* aqueous ligand substitution [In(C2H8N2)(H2O)4]³⁺ + C2H8N2 → [In(C2H8N2)2(H2O)2]³⁺ + 2 H2O, ligand, in any protonation state: ethylenediamine: PBE0-D3(BJ)/SMD//B3LYP-D4 with 12 explicit outer waters (remark: the same calculation in ωB97M-V/SMD missed its lab check; the method's mean absolute error on like measurements is 2.2 log units; a structure keeps a stray imaginary mode) decadic logarithm of the complexation constant at 25 °C 11.5
* [Ga(H2O)6]^3+ + NO2^- <=> [Ga(NO2)(H2O)5]^2+ + H2O (aqueous), ligand, in any protonation state: nitrite: r2SCAN-D4/SMD//B3LYP-D4 with 12 explicit outer waters (remark: the same calculation in ωB97M-V/SMD missed its lab check; the method's mean absolute error on like measurements is 1.9 log units) decadic logarithm of the complexation constant at 25 °C 2.5
* the aqueous equilibrium [Cr(H2O)6]³⁺ + C2H7NO ⇌ [Cr(C2H7NO)(H2O)5]³⁺ + H2O, ligand, in any protonation state: ethanolamine: LC-ωPBE-D3(BJ)/SMD//B3LYP-D4 with no outer waters (remark: the same calculation in ωB97M-V/SMD missed its lab check; the method's mean absolute error on like measurements is 8.8 log units) decadic logarithm of the complexation constant at 25 °C 11.7
* the aqueous equilibrium [PbCl(H2O)3]⁺ + Cl⁻ ⇌ [PbCl2(H2O)] + 2 H2O: PBE0-D3(BJ)/SMD//B3LYP-D4 with 12 explicit outer waters (remark: the same calculation in ωB97M-V/SMD missed its lab check; the method's mean absolute error on like measurements is 2.2 log units) decadic logarithm of the complexation constant at 25 °C -0.6
* the aqueous equilibrium [Fe(H2O)6]²⁺ + NH2OH ⇌ [Fe(NH2OH)(H2O)5]²⁺ + H2O, ligand, in any protonation state: hydroxylamine: PBE0-D3(BJ)/SMD//B3LYP-D4 with 12 explicit outer waters (remark: the same calculation in ωB97M-V/SMD missed its lab check; the method's mean absolute error on like measurements is 2.2 log units) decadic logarithm of the complexation constant at 25 °C 5.6
* [Ru(NH3)2(H2O)4]³⁺(aq) + NH3(aq) ⇌ [Ru(NH3)3(H2O)3]³⁺(aq) + H2O: PBE0-D3(BJ)/SMD//B3LYP-D4 with no outer waters (remark: the same calculation in ωB97M-V/SMD missed its lab check; the method's mean absolute error on like measurements is 8.8 log units) decadic logarithm of the complexation constant at 25 °C 10.9
* complexation equilibrium [Co(H2O)6]²⁺ + S2O3²⁻ ⇌ [Co(S2O3)(H2O)5] + H2O in water, ligand, in any protonation state: thiosulfate: r2SCAN-D4/SMD//B3LYP-D4 with no outer waters (remark: the same calculation in ωB97M-V/SMD missed its lab check; the method's mean absolute error on like measurements is 8.8 log units) decadic logarithm of the complexation constant at 25 °C 13.7
* [Ga(NH3)4(H2O)2]³⁺(aq) + NH3(aq) ⇌ [Ga(NH3)5(H2O)]³⁺(aq) + H2O: PBE0-D3(BJ)/SMD//B3LYP-D4 with 12 explicit outer waters (remark: the same calculation in ωB97M-V/SMD missed its lab check; the method's mean absolute error on like measurements is 2.2 log units) decadic logarithm of the complexation constant at 25 °C 3.9
* complexation equilibrium [Ca(H2O)8]²⁺ + C3H2O4²⁻ ⇌ [Ca(C3H2O4)(H2O)7] + H2O in water, ligand, in any protonation state: malonate: r2SCAN-D4/SMD//B3LYP-D4 with 12 explicit outer waters (remark: the same calculation in ωB97M-V/SMD missed its lab check; the method's mean absolute error on like measurements is 1.9 log units) decadic logarithm of the complexation constant at 25 °C 3.8
* formation of the neutral aqueous complex [AuCl3(H2O)] from [AuCl2(H2O)2]⁺ and Cl⁻ with release of H2O: PBE0-D3(BJ)/SMD//B3LYP-D4 with 12 explicit outer waters (remark: the same calculation in ωB97M-V/SMD missed its lab check; the method's mean absolute error on like measurements is 2.2 log units) decadic logarithm of the complexation constant at 25 °C 4.3
* the aqueous equilibrium [PdCl2(H2O)2] + Cl⁻ ⇌ [PdCl3(H2O)]⁻ + H2O: r2SCAN-D4/SMD//B3LYP-D4 with 12 explicit outer waters (remark: the same calculation in ωB97M-V/SMD missed its lab check; the method's mean absolute error on like measurements is 1.9 log units) decadic logarithm of the complexation constant at 25 °C 2.1
* reaction [In(C2H4NO2)(H2O)4]²⁺ + C2H4NO2⁻ ⇌ [In(C2H4NO2)2(H2O)2]⁺ + 2 H2O in aqueous solution, ligand, in any protonation state: glycinate: DLPNO-CCSD(T)/CBS//B3LYP-D4 plus ωB97M-V/SMD solvation with no outer waters (remark: the same calculation in ωB97M-V/SMD missed its lab check; the method's mean absolute error on like measurements is 9.5 log units) decadic logarithm of the complexation constant at 25 °C 17.6